amorphous Al2O3 with 7.2 OH groups/nm², N atom (in C10H31N5Ta; bonded to H, 2 C and Ta; donating an H bond to O) of reacted Ta(NMe2)5 (turned into C10H31N5Ta (with H from the slab, on O)), surface coverage 0.45 nm⁻²
functional: r2SCAN ΔSCF on r2SCAN+rVV10 geometries
remark: its lab check passed, but had no case like this; one small patch, and a learned potential made the glass; the surface is metastable, as it has a lower form; other products may be lower
core-level N 1s binding energy (from the vacuum level of the adsorbate-free surface, calibrated to one measured line): 404.52 eV